Calculated properties

MoO2Cl2 adsorbed on a full inhibitor layer of pinacolborane (bound by HBpin + H* → BC6H12O2* + H2; 2.8 per nm²), less one molecule per cell, on amorphous SiO₂ film surface with an areal OH density of 4.1/nm² (1.45 nm² of surface per supercell) was studied in r2SCAN+rVV10 (remark: one patch of a glass that a learned potential made; the slab has a lower form), where its shortest distance from the molecule's Mo to the surface's O equals 3.09 Å, its height of the precursor's Mo above the undisturbed layer's top heavy atom equals -2.8 Å and its net Bader charge of the adsorbed molecule equals -0.01 e.